DFT results

r²SCAN predicts that a neutral vacancy on the Ni sublattice in Y2IrNiAl (space group Imm2) (30-site supercell, all Δμ = 0 relative to the elemental phases) has a defect formation energy of 1.6 eV.

GGA-PBEsol predicts that neutral B at an interstitial site in CaCu2Ge (space group P63/mmc) (32-atom supercell) has a density of states within about 0.4 eV of the Fermi level of 0.362 states/eV per atom.

GGA-PBEsol gives a (010)-oriented surface of BaScCuSe3 (space group P21/m) (d_slab = 4.0 Å) an electron affinity of 3.0 eV.

GGA-PBEsol predicts that a (100)-oriented surface of SrRu2Ge2 (space group I4/mmm) (d_slab = 4.3 Å) has a work function of 4.0 eV.

HSE predicts that a S dopant on a C site in Ta3Al2C (space group P4132) (1/4 substitution) (remark: doubtful: it includes the strain energy of another functional's geometry) has a substitution energy of 0.7 eV.

r²SCAN gives a Ge dopant on an Al site (site 1 of 3) in GaAl2Sb3 (space group P2) (1/8 substitution) a lattice constant a of 6.192 Å, a lattice constant b of 6.203 Å, a lattice constant c of 9.725 Å, a mean distance from the doped site to its 4 nearest neighbours of 2.718 Å and a change in volume per atom of 0.877 %.

WC gives a (100)-oriented surface of AuSn3Sb (space group P21/c) (d_slab = 9.6 Å) (remark: doubtful: it includes the strain energy of another functional's geometry) a surface energy of 0.4 J/m².

HSE predicts that a Cd dopant on a W site in hexagonal tungsten carbide (1/18 substitution) has a density of states within about 0.4 eV of the Fermi level of 0.124 states/eV per atom.